Computed values

compound & symmetry & functional & remark & result \\
\hline
Rb3NaW2O8 & P-3m1 & r2SCAN shifted to the HSE06 gap & - & direct-transition absorption onset at α = 1 × 10⁴ cm⁻¹ 6.70 eV; calculated optical absorption onset relative to Eg 0.21 eV; direct-transition absorption onset at α = 10 × 10⁴ cm⁻¹ 6.78 eV; direct absorption coefficient at 589 nm 0.00 per μm; theoretical maximum power conversion efficiency of a 0.5 μm thick solar cell from direct absorption 0.0 % \\
tetragonal intermetallic Sc2AgAl8 & P4/mmm & r2SCAN meta-GGA & - & perceptual lightness L* 81; CIELAB a* -3; CIELAB yellow-blue coordinate b* -3; CIELAB chroma C* 4 \\
beta-gold monoselenide & - & r2SCAN meta-GGA & - & intensity reflection coefficient at 450 nm 34 %; intensity reflection coefficient at 550 nm 36 %; intensity reflection coefficient at 633 nm 36 %; intensity reflection coefficient at 650 nm 36 % \\
tetragonal SrCuF4 (strontium copper fluoride) & I4/mcm & r2SCAN meta-GGA & - & mean atoms-in-molecules (AIM) charge on Sr 1.73 e; mean atoms-in-molecules (AIM) charge on Cu 1.38 e; mean atoms-in-molecules (AIM) charge on F -0.78 e \\
orthorhombic intermetallic CaMg4Pd & Pmma & r2SCAN meta-GGA & - & dip position in the reflection spectrum 620 nm; reflectivity at the dip 71 % \\
orthorhombic intermetallic BaMg2Al & Cmcm & r2SCAN meta-GGA & metallic, and in good metals electrons carry most of the heat & Pugh's ductility index (B/G) 1.47; P-wave velocity VP 4.28 km/s; shear sound velocity 2.55 km/s; average sound speed v_avg 2.83 km/s; θD 269 K; glass limit of κ_lat 0.53 W/m·K \\
orthorhombic intermetallic SrNiAl4 & Pmma & r2SCAN meta-GGA & - & average interband ε₂ between 800 and 2500 nm 28 \\
rhombohedral intermetallic Mg4Cu2Zn & R-3m & r2SCAN meta-GGA & - & ε2 at 0.5 eV excluding the intraband (Drude) term 73; ε2 at 0.75 eV excluding the intraband (Drude) term 52; ε2 at 1 eV excluding the intraband (Drude) term 44; ε2 at 1.25 eV excluding the intraband (Drude) term 29; ε2 at 1.5 eV excluding the intraband (Drude) term 21; ε2 at 2 eV excluding the intraband (Drude) term 26 \\
monoclinic intermetallic Cr2Zn2Al7 & C2/m & r2SCAN meta-GGA & - & formation energy from the elements -0.08 eV/atom \\
V6O5F19 & Cm & HSE06 hybrid DFT & - & calculated electronic band gap 3.57 eV \\
tetragonal intermetallic YSc4Mg5 & P4/mmm & r2SCAN meta-GGA & - & magnetic moment at the Y site 0.04 μ_B \\
monoclinic intermetallic CsTl2Pb & P2_1/m & HSE06 hybrid DFT & - & calculated electronic band gap 0.00 eV \\
orthorhombic intermetallic Pd5Ag & Cmmm & r2SCAN meta-GGA & - & net magnetic moment μ 0.16 μB per atom \\
monoclinic InV3O9 (indium vanadium oxide) & C2/c & r2SCAN meta-GGA & - & K0 33 GPa \\
tetragonal ErAgS2 (erbium silver sulfide) & I4_1md & r2SCAN meta-GGA & - & energy separation ΔE to the next valence band 0.00 eV \\
trigonal Zr2S3 (zirconium sulfide) & P-31c & r2SCAN meta-GGA & - & partial DOS of Zr 4d states at EF per eV and Zr atom 0.83; partial DOS of S 3p states at EF per eV and S atom 0.086 \\
orthorhombic In4SeS5 & Pmmn & r2SCAN meta-GGA & - & r2SCAN-calculated gap in the absence of spin-orbit effects 0.82 eV \\
monoclinic vanadium dioxide & C2/m & r2SCAN+U & - & calculated smallest valence-to-conduction band separation at the same k-point 0.37 eV \\
WAlP & I4mm & r2SCAN meta-GGA & - & shear modulus G 155 GPa; modulus of elasticity in tension 365 GPa; lateral contraction ratio ν 0.17; volumetric mass density 9.62 g/cc; K 182 GPa; A^U 0.29 \\
orthorhombic Ga2MnAsO8 & Cmmm & r2SCAN+U & - & ε2 at 0.5 eV excluding the intraband (Drude) term 7.7; ε2 at 0.75 eV excluding the intraband (Drude) term 2.9; ε2 at 1 eV excluding the intraband (Drude) term 1.5; ε2 at 1.25 eV excluding the intraband (Drude) term 1.2; ε2 at 1.5 eV excluding the intraband (Drude) term 1.0; ε2 at 2 eV excluding the intraband (Drude) term 0.39 \\
orthorhombic intermetallic Ga3Sn5 & Cmmm & r2SCAN meta-GGA & - & perceptual lightness L* 94; CIELAB a* -1; CIELAB yellow-blue coordinate b* -2; CIELAB chroma C* 2 \\
trigonal intermetallic Rh2Ir2Cu & P-3m1 & r2SCAN meta-GGA & - & perceptual lightness L* 88; CIELAB a* 1; CIELAB yellow-blue coordinate b* 4; CIELAB chroma C* 4 \\
tetragonal In2Cu2Pd2TiHf & P-4m2 & r2SCAN meta-GGA & - & K0 147 GPa \\
tetragonal YbNi4As2 (ytterbium nickel arsenide) & P4_2/mnm & r2SCAN meta-GGA & - & mean atoms-in-molecules (AIM) charge on Yb 1.45 e; mean atoms-in-molecules (AIM) charge on Ni -0.03 e; mean atoms-in-molecules (AIM) charge on As -0.66 e \\